Crystal & Space group & Case & expt. & Functional & Remark & Result \\
\hline
ordered Mg0.25Hg0.5Cd0.25Ge0.5Si0.5P2 & P-4 & carriers: holes & - & full matrix elements in PBEsol, on HSE06's bands & - & μh from full matrix elements 330 cm² V⁻¹ s⁻¹ \\
ScS2 & Immm & - & - & HSE & - & computed direct gap Eg^dir 1.51 eV \\
Hf7B10N2 & P-6m2 & - & - & r²SCAN & - & elastic shear modulus 235 GPa; Young's modulus of elasticity 542 GPa \\
ordered Cs0.5K0.5LaMg4Al4N8 & I4/m & NM calculation & - & r²SCAN & - & bulk modulus B 128 GPa \\
YBi7S12 & P2_1/m & - & - & r²SCAN+rVV10 & - & V/N 24.4 Å³ per atom \\
Na2MgSnSe4 & P4/nbm & face: (0 0 1) & - & r²SCAN+rVV10, with faces that a learned potential relaxed and DFT didn't & - & E_f (5 nm NP, from slabs relaxed by MLIP, not DFT) -0.962 eV per atom \\
Ta2C (ditantalum carbide) & P6_3mc & - & Ta2C (P-3m1): density 15.04 g/cm³ (X-ray); Ta2C (hexagonal): cohesive energy 8.58 eV per atom (atomization energy from thermochemical data at 298 K) & r²SCAN & - & density ρ 14.96 g/cm³; formation energy with respect to competing phases 43 meV atom⁻¹; cohesive energy 8.50 eV per atom; total DOS at the Fermi energy 0.25 per eV per atom \\
KNaAl2Te2Se2 & C2/c & (11-1) surface, against: water & - & r²SCAN+rVV10 & about 0.6 eV more on a face of like energy; a learned potential puts a cut that couldn't be used 0.15 J/m² lower & semilocal IP 4.79 eV; electron affinity Eea calculated with a semilocal XC functional 2.27 eV \\
Hf3AlC2 & P-3m1 & - & - & r²SCAN & - & bulk modulus B 172 GPa \\
Rh3GaTe & P4/nmm & - & - & r²SCAN & - & density ρ 10.21 g/cm³; formation energy with respect to competing phases 60 meV atom⁻¹; cohesive energy 4.66 eV per atom; total DOS at the Fermi energy 0.41 per eV per atom \\
Ag15CuP16N32 & I-4 & - & - & r²SCANh & - & formation energy -0.20 eV per atom \\
NaBiTe2 & R-3m & - & - & r²SCANh & - & computed direct gap Eg^dir 2.06 eV; density ρ 6.17 g/cm³; formation energy with respect to competing phases -57 meV atom⁻¹ \\
NaCo8Al6Sb2 & P4/mmm & - & - & r²SCAN & - & density ρ 6.28 g/cm³; formation energy with respect to competing phases 98 meV atom⁻¹; cohesive energy 4.20 eV per atom; total DOS at the Fermi energy 0.26 per eV per atom \\
CaAl2Se4 & P-3m1 & element: Se & - & r²SCAN+rVV10 & - & formation energy of a surface Se vacancy 4.16 eV \\
SbO2F & P2_1/c & - & - & HSE & - & computed direct gap Eg^dir 3.32 eV; computed band gap with SOC 3.30 eV \\
Ac2MgHfTe6 & P2_1/c & - & - & r²SCAN+rVV10 & - & density ρ 7.17 g/cm³; formation energy with respect to competing phases 15 meV atom⁻¹; cohesive energy 4.57 eV per atom \\